DFT results

MnP-type PdSi, arsenic at the silicon position, 1-in-16 replacement; rev-vdW-DF2; density of states within about 0.4 eV of the Fermi energy: 0.301 states/eV per atom
trigonal Al2Ti3Hf in P-3m1, niobium at the hafnium position, 1-in-6 replacement; r2SCAN+SOC; density of states within about 0.4 eV of the Fermi energy: 0.903 states/eV per atom